DFT results

With DFT (r2SCAN), we obtain for CuAuGa2 (Imm2) a colour parameter L* of 86, a CIELAB a* of -1, a CIELAB b* (+ yellow, − blue) of -3 and a C*ab of 3.

With DFT (r2SCAN), we obtain for intermetallic LuPt2Cu3 (R3m, no. 160) a calculated electronic band gap Eg with SOC included of 0.00 eV.

With DFT (r2SCAN), we obtain for intermetallic BaAgGa2 (R-3m, no. 166) a Ba 5d partial density of states at the Fermi level per eV per Ba atom of 0.75, an Ag 4d partial density of states at the Fermi level per eV per Ag atom of 0.089, a Ga 4s partial density of states at the Fermi level per eV per Ga atom of 0.066 and a Ga 4p partial density of states at the Fermi level per eV per Ga atom of 0.75.

Calculations on sodium lead bromide (Na2Pb3Br8) (C2/m, no. 12) with r²SCAN+rVV10 yield an elastic constant C44 of 5.8 GPa, an elastic constant C55 of 9.2 GPa, an elastic constant C66 of 4.5 GPa, an elastic constant C15 of 2.6 GPa, an elastic constant C25 of -0.7 GPa and an elastic constant C35 of 5.1 GPa.

With hybrid DFT (HSE06), we obtain for Na2Mn2Se3 (C2/c) a calculated bandgap energy of 2.99 eV.

Calculations on Ba2Co2PaO6 (R-3m) with r²SCAN+U yield an electron effective mass m* of 7.60 m0.

With hybrid DFT (HSE06), we obtain for potassium sodium sulfide (K3NaS2) (Ibam, no. 72) a calculated bandgap energy of 3.37 eV.

Calculations on intermetallic Mg3Ni6Ga2 (Im-3m, no. 229) with DFT (r2SCAN) yield an average volume of magnesium atoms by Bader partitioning of 7.7 Å^3, an average volume of nickel atoms by Bader partitioning of 15.3 Å^3 and an average volume of gallium atoms by Bader partitioning of 18.6 Å^3.